Simulation summary

In2SnS4 (space group Cmcm, no. 63) / DFT-r2SCAN / ∂Eg/∂p: -40.7 meV/GPa / calculated derivative of the band gap with respect to ln V: 2.64 eV / calculated volume deformation potential of the minimum direct band gap: -0.64 eV / bulk modulus of elasticity: 65.0 GPa
CsPuIrO6 (space group C2/m, no. 12) / DFT-r2SCAN / local magnetic moment on Ir: -0.36 Bohr magnetons
TaNb2W8 (space group C2/m, no. 12) / DFT-r2SCAN / G: 125 GPa / Young's modulus E: 326 GPa / Poisson's ratio (μ): 0.31 / density: 16.9 g/cc / bulk modulus of elasticity: 280 GPa / elastic anisotropy (universal index): 0.11
BaCaPdGa (space group R3m) / r2SCAN+rVV10 / stiffness coefficient c11: 45.1 GPa / stiffness coefficient c12: 36.0 GPa / stiffness coefficient c13: 12.8 GPa / stiffness coefficient c33: 22.3 GPa / stiffness coefficient c44: 5.1 GPa / stiffness coefficient c14: 2.8 GPa
Rb3Ca(PO4)2 (space group C2/m, no. 12) / DFT-r2SCAN / volume per atom: 16.1 Å³ per atom
NdZnSbO (space group P4/nmm, no. 129), 121Sb Mössbauer spectroscopy / DFT-r2SCAN / δIS (Sb, rel. to InSb): 0.86 mm/s / nuclear quadrupole coupling constant of antimony: -1.81 mm/s / EFG Vzz (Sb): 4.14 ×10²¹ V/m² / ηQ(Sb): 0.00
Ti4CoGa3 (space group P4/mmm, no. 123) / DFT-r2SCAN / volume per atom: 14.9 Å³ per atom
Sr3Rh2Pd2Sb4 (space group P-3m1) / r2SCAN+rVV10 / imaginary dielectric function ε2 (interband only) at 0.5 eV: 14 / imaginary dielectric function ε2 (interband only) at 0.75 eV: 29 / imaginary dielectric function ε2 (interband only) at 1 eV: 25 / imaginary dielectric function ε2 (interband only) at 1.25 eV: 9.8 / imaginary dielectric function ε2 (interband only) at 1.5 eV: 6.9 / imaginary dielectric function ε2 (interband only) at 2 eV: 11